shorted capacitor of wurtzite Al0.67Sc0.33N (0001) on Ti-ended TiN(111) and under Al(111), 8 cation planes thick, ordered alloy with zigzag chains of the rarer cation, rock-salt TiN and fcc Al strained to fit the film, abrupt single-domain model, polarized away from the top interface / r2SCAN+rVV10 (remark: not checked against measurements; the bottom electrode is strained by up to 5.6%; an electrode reconstructed) / P_⊥ (E = 0, mid-film structure, vs. layered hexagonal) 111.1 μC cm⁻² / electric displacement D at the film center 113.1 μC cm⁻² / relative change in out-of-plane lattice spacing from bulk to film center at the same in-plane lattice 0.4 %
Si in Fd-3m, no. 227, (311) facet, 18.0 Å slab, with a stepped cut in a cell of 7.69 × 13.33 Å at 73°, on one of the slab's two faces, for the Si atom 0.47 Å below the outermost atom / DFT-r2SCAN / Bader charge -0.35 e / closest Si–Si separation 2.274 Å
RhAl in Pm-3m, free-standing 1.16 nm diameter [100] nanowire, 24 atoms per repeat, as Al12Rh12, 300 K, current along the wire, by projection on atomic spheres / DFT-r2SCAN / fraction of the ballistic conductance carried by undercoordinated atoms 75.0 %
H2F3⁻-induced splitting of the B–O bond in the borosilicate glass model B(OH)2-OSi(OH)3 under aqueous conditions, 3 further explicit waters, etchant at 1 mol/L, associative path / LC-ωPBE-D3(BJ)/SMD//B3LYP-D4 (remark: this method missed its lab check; in ωB97M-V/SMD it lies below a neighboring minimum, so is no barrier from that side) / G_rel of the 2nd TS (H transfer, 25 °C, reference: reactants at infinite separation) 26.4 kJ/mol
MoO2Cl2* + BH2* → MoO2Cl* + BH2Cl* on Mo(111) / rev-vdW-DF2 (remark: the saddle has no imaginary mode on a rigid slab; the barrier may be too low, as DFT didn't follow the whole path; the saddle is mainly another motion than the bond's breaking) / Mo-Cl bond length in the transition state (breaking bond) 3.68 Å / length of the forming Cl-B bond in the transition state 1.93 Å / q_Bader(ads) at the TS -2.50 e / ZPE correction to E_a,fwd -0.03 eV
a-Ga2O3, O atom (bonded to 3 Ga; 2.69 Å from the defect) at an O vacancy (charge 0; the missing O was bonded to 3 Ga; nearest metals Ga at 1.6 Å, Ga at 1.6 Å, Ga at 1.9 Å, Ga at 3.4 Å and Ga at 3.5 Å) / DFT-r2SCAN (remark: not checked against measurements; a learned potential made the glass; with the core hole its sign may differ) / initial-state ΔBE(O 1s) vs. the O mean in the defect-free film 0.62 eV / initial-state O 1s core-level binding energy shift relative to the same atom in the defect-free structure 0.18 eV
RhCl(PF3)2* dissociation into RhCl(PF3)* and PF3* on H-precovered Rh(111) (5.1 H/nm²), 1.57 nm² cell / harmonic transition-state theory on optB88-vdW//rev-vdW-DF2 (remark: the same calculation in rev-vdW-DF2 missed its lab check on clean surfaces' barriers; may be too fast, as any rise to the separated fragments isn't counted) / log₁₀ of the reaction probability per gas-surface collision at 300 °C, without blocking by the layer 0.0
low-density amorphous InGaZnO4 (4.75 g/cm³), Zn atom (with a share of the trapped electrons; neighbours O at 1.83 and 1.87 Å; nearest metal In at 2.59 Å; 2.25 Å from the defect) at an O vacancy (charge 0; the missing O was bonded to 2 In and 1 Zn; nearest metals In at 1.8 Å, Zn at 2.2 Å, In at 2.5 Å, Ga at 3.3 Å and In at 3.6 Å) / DFT-r2SCAN (remark: a learned potential made the glass; includes a lasting rearrangement of the glass) / change in atomic-sphere s occupancy Δn_s (same atom, with the defect minus without) 0.07
polar o-HfO2 with 3.12% of the cations replaced by Mg and 1.56% of the O sites left vacant as compensation, clamped to the polar phase's (001) plane at -2% biaxial strain, in its own lowest orientation, one quasi-random Hf31MgO63 cell / DFT (LDA) (remark: not checked against measurements) / calculated bandgap energy (counting any defect levels) 3.75 eV
NBN on the (10-15) surface of ruthenium / optB88-vdW//rev-vdW-DF2 (remark: the same calculation in rev-vdW-DF2 missed its lab check) / formation energy (gas-phase references: NH3, BH3, H2) -1.90 eV
gas-phase electron-impact dissociative ionization InF2Cl + e⁻ → Cl⁺ + InF2 + 2e⁻ / B2GP-PLYP-D3(BJ)//ωB97X-D3(BJ) (remark: not checked against measurements) / 0 K thermochemical threshold energy 16.42 eV
free-standing (101) slab of polar orthorhombic (Pca21) ZrO2 with 8 cation layers, polar axis c, at +3% biaxial strain, with 1 × (OH⁻ added on the positive face and H⁺ added on the negative face) per 39 Å² cell / one-shot HSE06 on r2SCAN+rVV10 orbitals and geometries (remark: not checked against measurements) / E_surf (mean of both faces, relative to the equally strained crystal and free H2O at 0 K) 1.09 J/m2 / energy relative to the bulk monoclinic (P21/c) phase without strain and free H2O at 0 K 462.1 meV per cation / E_rel of the parent bulk at equal strain (ref. unstrained bulk m-phase, P21/c) 126.4 meV per cation / ΔE_rxn per pair of charges added to the faces (clean-slab reference, H2O consumed, exothermic if negative) -2.031 eV
vacancy-compensated K-doped ZrO2 (monoclinic, P21/c) with 6.25% K on cation sites and 4.69% vacancies on O sites, stress-free, one quasi-random Zr30K2O61 cell / r2SCAN+rVV10 / Q_Bader(K), mean 0.82 e / Q_Bader(Zr), mean 2.67 e / Q_Bader(O), mean -1.34 e
silicon at the coincidence interface joining Rh(111) to a graphene bilayer, one solute atom per 0.81 nm², matched at 13:16 surface cells, rotated by 13.9°, graphene strained by -1.6% and -1.6% / r2SCAN+rVV10 (remark: the same calculation in r2SCAN missed its lab check; an idealized interface, with no sites tried inside the graphene; the host has moments that may be an artifact) / Rice-Wang cohesion enhancement per segregant atom on the graphene fracture face (negative values indicate embrittlement) 6.21 eV / change in the work of separation per area (solute on the graphene fracture surface) 1.23 J/m²
the reaction Al(C2H5)3* + TiCl4* → Al(C2H5)3Cl* + TiCl3* on Al-terminated γ-TiAl(110) / rev-vdW-DF2 (remark: this method missed its lab check) / activation energy relative to the separately adsorbed reactants 1.08 eV
YIrSi3 in I4mm, no. 107, r2SCAN structure / DFT-PBEsol / ⟨v_F⟩ 6.57 ×10⁵ m/s
SiH3SiHSiH3 adsorbed on Ni/Si-terminated NiSi(111) precovered with 1.9 (Cp) per nm², 1.54 nm² cell / rev-vdW-DF2 (remark: this method missed its lab check on clean surfaces; the clean surface's cell may differ in width) / weakening of adsorption relative to the clean surface (positive if weaker) -0.07 eV
rutile TiO2 codoped with 1 Be_Ti and 2 F_O per 8 f.u., lowest arrangement found, stress-free, space group Cm / r2SCAN+rVV10 (remark: not checked against measurements) / fractional contribution of oxygen to the valence band edge 0.94 / titanium character of the conduction-band-edge states 0.94 / oxygen character of the conduction-band-edge states 0.05
Si-terminated (0001) surface of 4H-SiC with one hydrogen atom adsorbed on each terminal Si, N atom (in C6H18HfN3; bonded to 2 C and Hf; one of 3 alike) of the adsorbed product of the step Si-H* + Hf(NMe2)4 → Si-Hf(NMe2)3* + HNMe2, coverage 1.02 per nm² / HSE06 ΔSCF on r2SCAN+rVV10 geometries (remark: its lab check passed, but had no case like this; the product may have lower forms) / E_B(N 1s) (adsorbate-free surface E_vac = 0, calibrated to one experimental line) 403.26 eV
HfZrO4 in Pc, no. 7, hafnium-site lanthanum (LaHf), polar orthorhombic phase, Hf and Zr in alternate (001) planes, charge 0, spin 1/2, about C1 symmetry, nucleus: O with 2 Hf at 2.05 to 2.13 Å and 1 Zr at 2.17 Å, 2.7 Å from the atom with the most spin / r2SCAN on HSE06 geometries (remark: a lower, rearranged state exists; the defect's images may have set the spin's place) / eQV_zz/h at the ¹⁷O nucleus 0.84 MHz / net spin within the atom's Voronoi cell 0.050 electrons
gaseous GeF3Br, name: bromotrifluorogermane / r2SCAN-D4//ωB97X-D3(BJ) (remark: this method's mean absolute error is over its lab check's limit) / first vertical ionization energy 12.17 eV
one Ti atom on free-standing pristine graphene / RPBE on r2SCAN+rVV10 geometries (remark: not checked against measurements; assumes that the spin changes freely) / energy barrier for passing through the monolayer from the landing site 6.07 eV
Si-alloyed polar Pca2₁ ZrO2 with Si on 6.25% of cation sites, stress-free, one quasi-random Zr30Si2O64 cell, uniform polarization reversal with the polar and spacer layers swapping roles / DFT-PBEsol (remark: not checked against measurements) / ΔE_sw (switching barrier) 15.9 meV per formula unit / reaction energy of polarization switching, E_final − E_initial, without dopant rearrangement 0.0 meV per formula unit / P_s = ΔP/2 along the c axis 41.2 μC cm⁻²
bare Ir(111) surface, reaction NMe2* → NMe* + CH3* (ligand's decomposition on a metal; following HNMe2 → NMe2* + H), 1.02 nm² cell / transition-state theory on r2SCAN+rVV10 / log10 of the rate constant in s⁻¹ at 100 °C -7.9 / log10 of the rate constant in s⁻¹ at 200 °C -3.4 / log10 of the rate constant in s⁻¹ at 300 °C -0.4 / log10 of the rate constant in s⁻¹ at 400 °C 1.7